First-principles data

## Ni7Si3(5 1 0) surface (No. 12)
BEEF-vdW, on RPBE's structures results
E_ads(S) from BEEF-vdW: -1.69 eV